Calculated properties

Formula & Space group & Case & Theory & Remark & Result \\
\hline
Y2SiMoO8 & I-4, No. 82 & (001) in-plane biaxial strain of +2.4% & r2SCAN & - & energy relative to the unstrained cell 13.15 meV/atom; mean in-plane stress, positive in tension 7.243 GPa \\
ilmenite NiTiO3 & R-3 & +3% uniaxial strain along [1-100] & rigid-ion Morse (force field) & not the ground state & energy relative to the unstrained cell 7.147 meV/atom; uniaxial stress, positive in tension 7.173 GPa \\
wurtzite beryllium sulfide & - & (0001) in-plane biaxial strain of -1% & r2SCAN & - & energy relative to the unstrained cell 2.299 meV/atom; mean in-plane stress, positive in tension -2.482 GPa \\
tetragonal perovskite lead titanate & - & +3% (100) biaxial strain, out-of-plane dimension fixed & PET-OMAD-S+D3(BJ) (machine-learned potential) & - & energy relative to the unstrained cell 16.07 meV/atom; mean in-plane stress, positive in tension 6.376 GPa \\